Computed values

3C-carborundum (F-43m), As$_\text{i}$ diffusion, path: the lowest for long-range travel, charge +1 by DFT-PBEsol (remark: a change of spin could lower the barrier; a rival form or path lies close; not checked against measurements) => lowest principal value of the migration dipole tensor, P$_{saddle}$ − ⟨P$_{ground}$⟩ with the ground state averaged over its orientations (positive when it dilates the lattice) -19.0 eV, ΔP$_2$ (ΔP$_1$ ≤ ΔP$_2$ ≤ ΔP$_3$), principal values of the saddle-point elastic dipole minus the orientation-averaged ground-state dipole, positive = expansive -14.1 eV, highest principal value of the activation elastic dipole tensor (saddle point minus orientation-averaged ground state, positive for expansion) 8.5 eV
HfO2 (Pca21), Cu migration by the interstitial mechanism, path: the lowest for long-range travel along one line, charge +2 by DFT-PBEsol (remark: the supercell may bias an open shell's anisotropy; not checked against measurements) => lowest principal value of the migration dipole tensor, P$_{saddle}$ − ⟨P$_{ground}$⟩ with the ground state averaged over its orientations (positive when it dilates the lattice) -5.5 eV, ΔP$_2$ (ΔP$_1$ ≤ ΔP$_2$ ≤ ΔP$_3$), principal values of the saddle-point elastic dipole minus the orientation-averaged ground-state dipole, positive = expansive 0.1 eV, highest principal value of the activation elastic dipole tensor (saddle point minus orientation-averaged ground state, positive for expansion) 12.9 eV